| Crystal | Space group | Case | Theory | Remark | Result |
|---|---|---|---|---|---|
| rhombohedral Li₂YO₆I | R3̄ | point defect Cl_I, sublattice concentration 1/4 | DFT (r2SCAN) | - | a-axis lattice constant 5.069 Å; cell length c 15.09 Å; average distance from the impurity site to the 6 nearest atoms 1.694 Å; volume change per atom -3.136 % |
| orthorhombic CoPd₂ | Immm | - | DFT (PBEsol) | - | density of states N(E) averaged over approximately EF ± 0.2 eV 0.951 states/eV per atom; Fermi velocity averaged over the Fermi surface 3.253 10⁵ m/s; spin polarization around the Fermi energy -71.30 %; maximum local spin moment 2.016 Bohr magnetons |
| C54 TiGe₂(001) | Fddd | 10.9 Å slab | MACE-MPA-0 (machine-learned potential) | - | surface energy 1.42 J/m^2 |
| orthorhombic RbPS₃ | Immm | neutral point defect S_P, cell size N_atoms = 40 | DFT (r2SCAN) | - | total spin magnetic moment of the cell 1 Bohr magnetons; maximum local spin moment 0.204 Bohr magnetons |
| rhombohedral Ti₃MoC₃N(112̄0) | R3m | 7.6 Å slab | r2SCAN+SOC | doubtful: it includes the strain energy of another functional's geometry | surface energy 3.25 J/m^2 |
| monoclinic Ba₂ZnNAs | P2₁/m | point defect Cu_Zn, sublattice concentration 1/8 | SevenNet-0 (machine-learned potential) | - | ΔE_sub 0.54 eV |
| tetragonal Fe₂Al(110) | I4₁/amd | 7.6 Å slab | DFT (PBEsol) | - | net magnetic moment μ 1.46 Bohr magnetons per atom |
| orthorhombic Al₂GeO₅(001) | Cmcm | 9.4 Å slab | hybrid DFT (HSE06) | - | calculated bandgap energy 6.06 eV |
| monoclinic BiSb₇S₁₂ | Pm | - | M06-2X | - | calculated bandgap energy 4.01 eV |
| monoclinic Li₃Tl₂Br₅ | C2/m | - | PET-OMat-S (machine-learned potential) | - | average volume per atom 28.9 Å³/atom |
| tetragonal RhNiCu₄(110) | P4/mmm | 5.4 Å slab | mBEEF | - | calculated bandgap energy 0.00 eV |
| cubic ScAuZnAl | F4̄3m | - | PET-MAD-S 1.6 (machine-learned potential) | without LO-TO splitting | top zone-centre optical mode 238 cm-1 |
| Mg2CdZnO4 | P4/mmm | neutral Zn vacancy, 32-atom cell, from the pure elements | DFT (r2SCAN) | - | ΔEf 3.81 eV |
| monoclinic Sc₄BiAs₂ | P2₁/m | neutral point defect Vac_Sc (8-fold site), supercell size: 28 atoms, reference: pure elements | PET-MAD-S 1.6 (machine-learned potential) | - | ΔEf 2.12 eV |
| calcite-type FeBO₃ | - | point defect Co_Fe, sublattice concentration 1/8 | HSE03 | - | total spin magnetic moment of the cell 1 Bohr magnetons; maximum local spin moment 4.243 Bohr magnetons |
| tetragonal Ba₂Ga₃Al₄Si | P4̄m2 | - | DFT (r2SCAN) | - | a-axis lattice constant 4.572 Å; cell length c 10.76 Å; calculated density 4.579 g/cc; mean NN distance 2.820 Å; average bond length from Si to its 4 closest atoms 2.636 Å |